Computed values

B20 RhSi (P213) was studied in r2SCAN meta-GGA, where its heat of formation equals -0.81 eV atom⁻¹. Experimentally, RhSi (P213) has a formation enthalpy of -122.17 kJ/mol.
aluminium thiophosphate (I-4, no. 82) was studied in optB86b-vdW, where its heat of formation equals -0.61 eV atom⁻¹.